Simulation summary

Calculations on the recoil ejection of MoN from the surface of initially clean Mo(110) with 4.8 N atoms added per nm² (outward kick normal to the surface on all of MoN including shared ligands, 10 Mo-Mo, 1 Mo-N, 2 N-Mo bonds to the surface, Mo 0.94 Å below the highest atom, A = 0.84 nm², T = 0 K) with DFT (r2SCAN) yield an average Mo–Mo bond distance to the substrate before the kick of 2.96 Å, a pre-recoil Mo–N bond distance between the kicked species and the surface of 2.09 Å, a mean length of its N-Mo bonds to the surface before the kick of 1.96 Å, an initial Mo-N bond length within the group of 2.00 Å, a Q_Bader(group) before recoil of -0.50 e and a pre-kick Bader charge of the kicked Mo of 0.61 e.